DFT results

BeGeN2 (Pmc2_1); r2SCAN; DOS effective mass of electrons mde 0.30 m₀; lightest principal electron mass 0.26 m₀; electron effective mass in the heaviest direction 0.37 m₀; energy separation to the next conduction band at the CBM 1.38 eV; hole density-of-states effective mass 1.29 m₀; mh* along the lightest direction 0.55 m₀
alpha-NaFeO2-type SrHfN2 (R-3m); r2SCAN; DOS effective mass of electrons mde 0.77 m₀; lightest principal electron mass 0.28 m₀; electron effective mass in the heaviest direction 0.30 m₀; energy separation to the next conduction band at the CBM 4.79 eV; hole density-of-states effective mass 0.94 m₀; mh* along the lightest direction 0.42 m₀
RbAgCl2 (Cmcm); r2SCAN; DOS effective mass of electrons mde 0.433 m₀; lightest principal electron mass 0.395 m₀; electron effective mass in the heaviest direction 0.476 m₀; energy separation to the next conduction band at the CBM 2.09 eV; hole density-of-states effective mass 2.981 m₀; mh* along the lightest direction 1.054 m₀
Mg3TeO6 (magnesium orthotellurate) (R3); r2SCAN; DOS effective mass of electrons mde 0.471 m₀; lightest principal electron mass 0.471 m₀; electron effective mass in the heaviest direction 0.492 m₀; energy separation to the next conduction band at the CBM 4.63 eV; hole density-of-states effective mass 16.683 m₀; mh* along the lightest direction 6.581 m₀